Calculated properties

transition-state theory on HSE06-D3(BJ)//r2SCAN+rVV10 gives the reaction [C4H10O3P]* + Mo(CO)6 → [C4H10O3P]Mo(CO)5* + CO at a full inhibitor layer of butylphosphonic acid (bound by BuPO3H2 + OH* → PC4H10O3* + H2O; 3.4 per nm²) on a-SiO2 with a surface OH coverage of 4.1 per nm² (in-plane cell area 1.45 nm², pressure of the gas 10 Pa) (remark: not checked against measurements; an unconfirmed saddle; one patch of a glass that a learned potential made; the separated products may be too high; the slab has a lower form; with estimated vibrations) a log10 of the site-normalised net rate (s⁻¹) at 150 °C, parallel reactions not considered of -8.6, a log10 of the site-normalised net rate (s⁻¹) at 250 °C, parallel reactions not considered of -6.9 and a log10 of the site-normalised net rate (s⁻¹) at 350 °C, parallel reactions not considered of -5.7.